DFT results

- KHBr2 (R-3m), -3.6% uniaxial strain along [1-100], other dimensions held: HSE06+BSE binding energy of the lowest direct exciton 1.234 eV, energy of the lowest bright exciton 4.454 eV, refractive index at 589 nm with excitons 1.806
- tetragonal CsCoO2 (No. 129): HISS (remark: not the ground state) electron effective mass 1.27 m_e